When rhombohedral Sr2CaAsPO8 in #160 is calculated with DFT (r2SCAN), the median energy of the optical transitions is 11.61 eV.

We ran DFT (r2SCAN) on CaLaPd2Pb2 in P-3m1 and found that its volume is 24.3 Å³ per atom.

We ran DFT (r2SCAN) on Rb3TaSe4 in I-43m and found that its volume is 36.4 Å³ per atom.

We ran B3LYP on rhombohedral Cs4RbCuSb2 in #166 and found that its calculated band gap is 1.58 eV.

When tetragonal Cs2Sc2As2O in #139 is calculated with SCAN+rVV10 (remark: doubtful: it includes the strain energy of another functional's geometry), the formation energy is -1.70 eV per atom.

We ran rSCAN on cubic Cu6InO8 in #225 and found that its density of states within about 0.4 eV of the Fermi level is 0.440 states/eV per atom.

When cubic Ni2AgSn in #216 is calculated with PET-OMat-S (machine-learned potential), the lowest optical phonon at the zone centre (negative if imaginary) is 126.3 cm⁻¹.

When orthorhombic TiAu4 in #62 is calculated with EAM (force field), the shear modulus (Hill average) is 26.82 GPa, the Young's modulus (Hill average) is 75.91 GPa, the energy relative to the I4/m structure is -1.47 meV/atom, the Poisson's ratio (Hill average) is 0.415, the longitudinal speed of sound in a polycrystal is 3.413 km/s and the transverse speed of sound in a polycrystal is 1.299 km/s.

When quaternary Heusler CrFeCoGe in F-43m (-1.6% biaxial strain in the (001) plane) is calculated with r²SCAN+rVV10, the mean in-plane stress, positive in tension is -2.007 GPa.

We ran hybrid DFT (HSE06) on triclinic Os2Sb2TeS in #2 (-3.6% uniaxial strain along [010], other dimensions held) and found that its calculated band gap is 1.30 eV.

When trigonal W2Ru7Pt in #156 is calculated with hybrid DFT (HSE06), the formation energy is 0.04 eV per atom.

We ran EAM (force field) on B2 WMo (+2% biaxial strain in the (001) plane) and found that its lowest optical phonon at the zone centre (negative if imaginary) is 180.4 cm⁻¹.